When a (001) film of FeCoNi (about 12 Å thick (on the ordered crystal's own axes), with Pd for the outermost Fe) is calculated with BLYP, the density of states within about 0.2 eV of the Fermi level is 1.046 states/eV per atom, the spin polarisation near the Fermi level is -71.83 % and the largest spin moment on one atom is 2.756 μB. We ran DFT (r2SCAN) on the (110) surface of Ta [Im-3m] (11.6 Å film) and found that its work function is 4.84 eV. Experimentally, it has a work function of 4.75 eV (single crystal, (110) face, thermionic emission).